DFT results

Crystal  Case  Method  Restoring force on SiCl at 9.69 fs [eV/Å]  Restoring force on SiCl at 20.19 fs [eV/Å]  Restoring force on SiCl at 33.98 fs [eV/Å]  Restoring force on SiCl at 49.37 fs [eV/Å]  Restoring force on SiCl at 69.17 fs [eV/Å]  Restoring force on SiCl at 93.37 fs [eV/Å]
Si(111), with one H on each top Si atom, then modified (H replaced by Cl: 2.6 per nm²)  recoil ejection of SiCl from the surface, kick along the outward normal to the group SiCl as a whole, which has 3 Si-Si bonds to the surface and whose Si lies 2.08 Å below the highest atom, 1.15 nm² cell at 0 K, one trajectory after a recoil of 9.603 eV  r2SCAN molecular dynamics  3.41  4.85  3.90  2.17  1.82  0.69